α-cristobalite SiO₂(101) surface with 4.9 NH₂ groups per nm², C atom (in C6H18N3Sn; bonded to 3 H and N; one of 6 alike) of the adsorbed product of the step N-H* + Sn(NMe2)4 → N-Sn(NMe2)3* + HNMe2, coverage 0.61 per nm² / r²SCAN+rVV10 (remark: one of several forms of this termination; the surface is metastable, as it has a lower form; the product may have lower forms) / shortest bond length C-H: 1.09 Å / longest bond length C-H: 1.11 Å / bond length C-N: 1.45 Å / height above the adsorbate-free surface's top heavy atom: 3.6 Å
solid Tl(diglyme)(hfac), molecular crystal, space group Pnma, 4 formula units per primitive cell / PBE0-D4//rev-vdW-DF2 (remark: the same calculation in rev-vdW-DF2 missed its lab check on differences between like compounds; melting and decomposition are ignored; this method overstates metal-organics' vapor pressures, on average over tenfold; a very soft mode may overstate the entropy and pressure) / log10 of the vapor pressure in Pa (25 °C): -2.7 / log10 of the vapor pressure in Pa (75 °C): 0.2 / log10 of the vapor pressure in Pa (125 °C): 2.3 / log10 of the vapor pressure in Pa (175 °C): 4.0 / sublimation temperature at a vapor pressure of 1 Torr: 393 K